Computed values

At the r2SCAN+rVV10 level, an In atom (in CH3In; bonded to C, and to 3 Ir of the surface) of reacted InMe3 (split into CH3In (on Ir) and 2 × CH3 (on Ir)) on O-covered Ir(111) (0.25 ML, fcc sites, 2×2) (coverage 0.98 × 10¹⁴ cm⁻²) (remark: other products may be lower) shows a r(In-C) of 2.13 angstrom, a shortest adsorbate–surface In–Ir distance of 2.69 angstrom, a longest adsorbate–surface In–Ir bond of 2.73 angstrom and a perpendicular height above the outermost heavy atom of the adsorbate-free substrate of 1.0 angstrom.

According to HSE06, a singly coordinated O with a dangling bond, bonded to one Ge, near the GeO₂/Ge(001) interface, interface model 2 (distance from interface 2 into the amorphous GeO₂: 4.3 Å) (remark: one site in one model) has a total spin magnetic moment (q = 0) of 1 μB, a nearest-neighbor distance of the O atom, to Ge, charge state 0 of 1.769 angstrom, a Q(O) from IAO analysis, charge state 0 of -0.49 e and a Hirshfeld spin on the main spin-bearing atom, O, q = 0 of 0.83 μB.